Simulation summary

(111) Ag2 Ga1 Sb1 Te4 surface (space group Fmm2), terminated by Te over Sb; r2SCAN+rVV10; work function Φ: 5.3 eV
(101) Ca5 Ga3 surface (space group I4/mcm), terminated by a half layer of Ca over Ga, Ca, Ga, Ca and Ca; DFT (r2SCAN); work function Φ: 3.1 eV
CaY2Cu3 (space group P4/mmm), (103) surface, ending in Cu over CaY2Cu; DFT (r2SCAN); work function Φ: 3.1 eV
(101) Pd2 Ta3 surface (space group I4/mmm), terminated by a half layer of Ta over Pd, Ta and Ta; DFT (r2SCAN); work function Φ: 4.0 eV
(101) B2 P1 Ta5 surface (space group I4/mcm), terminated by a half layer of P over Ta; DFT (r2SCAN); work function Φ: 4.1 eV
(001) Ag1 Se1 Te2 surface (space group I4mm), terminated by AgTe over TeSe; r2SCAN+rVV10; work function Φ: 4.1 eV
CuMg4O5 (space group I4/mmm), (001) surface, ending in CuO over MgO; DFT (r2SCAN); work function Φ: 5.3 eV
(100) Al20 Ce1 Cr2 surface (space group Fd-3m), terminated by 4 Al over Al; DFT (r2SCAN); work function Φ: 4.3 eV